Computed values

one In atom on free-standing monolayer 1T-PtSe2 with one Se vacancy in the upper face (at the transition state for passing through) was studied in r²SCAN+rVV10 (remark: the highest hop lies on one face, not in the crossing), where its h above the central plane of the sheet equals -2.20 Å, its Bader charge of In equals 0.86 e, its Hirshfeld moment on In equals 0.26 μ_B, its total spin magnetic moment equals 1 μ_B, its minimum In–Se distance equals 2.59 Å and its minimum In–Pt distance equals 2.68 Å.
Within r²SCAN+rVV10, one Sn atom on suspended single-layer 1H-WSe<sub>2</sub> containing one W vacancy (activated state for permeation through the membrane) is found to have a h above the central plane of the sheet of 1.68 Å, a Bader charge of Sn of 1.07 e, a Hirshfeld moment on Sn of 0.10 μ_B, a total spin magnetic moment of 2 μ_B, a minimum Sn–Se distance of 2.47 Å and an energy required to deform the sheet of 1.48 eV.
one Ti atom on free-standing monolayer h-BN with a 21.8° tilt boundary of pentagons and heptagons, with N-N bonds (where it lands from above) was studied in r²SCAN+rVV10 (remark: this method missed its lab check), where its h above the central plane of the sheet equals 2.06 Å.
Within r²SCAN+rVV10, one Rh atom on free-standing monolayer 1H-MoS2 with O in place of one S of the upper face (where it lands from below) (remark: this method missed its lab check) is found to have a h above the central plane of the sheet of -2.74 Å.
one Ta atom on a free-standing 1H-WS<sub>2</sub> sheet with an O impurity on one S site of the upper surface (where the adatom comes to rest after approaching the upper face) was studied in r²SCAN+rVV10 (remark: this method missed its lab check), where its h above the central plane of the sheet equals 2.18 Å.
one Mo atom on a free-standing 1H-MoSe<sub>2</sub> sheet with an O impurity on one Se site of the upper surface (activated state for permeation through the membrane) was studied in r²SCAN+rVV10, where its h above the central plane of the sheet equals -2.47 Å, its Bader charge of Mo equals 0.74 e, its Hirshfeld moment on Mo equals 1.80 μ_B, its total spin magnetic moment equals 2 μ_B, its minimum Mo–Se distance equals 2.37 Å and its minimum Mo-Mo distance equals 2.56 Å.
Na/GaSe monolayer with one upper-face Se monovacancy (one Na atom, no substrate) (where the adatom comes to rest after approaching the upper face) was studied in r²SCAN+rVV10 (remark: this method missed its lab check), where its h above the central plane of the sheet equals 3.78 Å.
one Cu atom on free-standing monolayer 1H-MoS2 with two neighbouring S vacancies in the upper face (where it lands from below) was studied in r²SCAN+rVV10 (remark: this method missed its lab check), where its h above the central plane of the sheet equals -2.70 Å.